Calculated properties

Experiment gives unstrained MgTe (β, wurtzite, P63mc) a static permittivity of 6.1. r2SCAN gives MgTe [F-43m] (-1% uniaxial strain along [001]) a static dielectric constant of 7.
PBEsol predicts that inverse spinel Mg2SnO4 [Imma] has a formation energy of -2.4 eV/atom.
PET-OMAD-S (machine-learned potential) predicts that Sr3S2Se [P-3m1] has a shear modulus (Hill average) of 30.11 GPa, a Young's modulus (Hill average) of 74.66 GPa, an elastic constant C11 of 85.42 GPa, an elastic constant C12 of 24.79 GPa, an elastic constant C13 of 33.04 GPa and an elastic constant C33 of 77.60 GPa.
LDA predicts that PbSnTe2 [R3m] (-1.2% uniaxial strain along [1-100]) has a volume of 32 Å³/atom.
PET-OMAD-S (machine-learned potential) gives L12 Pt3In [Pm-3m] (+2.25% uniaxial strain along [111], other dimensions held) an energy relative to the unstrained cell of 7.292 meV/atom and a uniaxial stress, positive in tension of 6.318 GPa.
PBEsol gives In2Ga3As4Bi [I-4m2] a formation energy of -0.2 eV/atom.
r2SCAN predicts that SrCaPt2Zn [Imm2] has a density of 8.749 g/cm³, a mean distance to the nearest neighbour of 2.793 Å, a lattice constant a of 4.285 Å, a lattice constant b of 5.727 Å, a lattice constant c of 9.022 Å and a mean distance from the Pt site to its 10 nearest neighbours of 2.958 Å.
PBEsol+SOC predicts that AgRhCo4Al6 [I4/mmm] has a density of states within about 0.4 eV of the Fermi level of 0.449 states/eV per atom.